First-principles data

Calculations on R-3m HgIn(11-20) on F-43m BAs(110) with r2SCAN+rVV10 yield a shortest film–substrate distance of 2.25 Å and an interface dipole potential of -1.13 eV.